Calculated properties

compound; symmetry; functional; formation energy referenced to the P4/nmm phases of FrNaTe and FrLiTe [meV atom⁻¹]
Fr4 Li3 Na1 Te4; I-42m; HSE06; 8.645